Formula & Symmetry & Case & Method & Undoped Seebeck coefficient at 600 K [μV/K] \\
\hline
GaGeTe & R-3m & temperature: 600 & a constant relaxation time in r²SCAN with spin-orbit coupling & -93 \\
tetradymite-type Sb2Te2Se & R-3m & temperature: 600 & a constant relaxation time in r²SCAN with spin-orbit coupling & 68 \\